Computed values

Ni2Al3 (P-3m1), free-standing 0.47 nm diameter [10-10] nanowire, 9-atom Al5Ni4 repeat unit by RPBE on rescaled r²SCAN geometries (remark: partly reconstructed from the ideal cut; functionals differ widely on its moments; its moments gain little, and may vanish with more k-points) → g(EF), electronic density of states per atom at the Fermi level 0.892 states/(eV atom)
Al3Ir (P6_3/mmc), free-standing 0.46 nm thick (10-10) film, atomic layers: 4, termination: Al on both faces by r2SCAN (remark: partly reconstructed from the ideal cut) → g(EF), electronic density of states per atom at the Fermi level 0.412 states/(eV atom)
Rh (Fm-3m), randomly placed Br atoms on Rh sites, c = 5.8/100 per lattice site by PBEsol → g(EF), electronic density of states per atom at the Fermi level 1.3 states/(eV atom)